Calculated properties

Q: What does r²SCAN on HSE06 geometries give for V_O-La_Zr in m-zirconia (charge -2, spin 1/2, on the O site with 3 Zr at a mean 2.09 Å, about C1 symmetry, nucleus: Zr with 7 O at 2.06 to 2.26 Å, 3.55 Å from the atom with the most spin) (remark: not checked against measurements)?
A: The quadrupolar coupling constant of ⁹¹Zr is -21.9 MHz.

Q: What does r²SCAN on HSE06 geometries give for a W_Hf center in HfZrO4 (HZO) (Pc) (polar orthorhombic phase, Hf and Zr in alternate (001) planes, charge +1, spin 1/2, about C1 symmetry, nucleus: Zr with 7 O at 2.02 to 2.27 Å, 3.42 Å from the atom with the most spin) (remark: not checked against measurements; the sign means little, as η is near 1)?
A: The quadrupolar coupling constant of ⁹¹Zr is 24.7 MHz.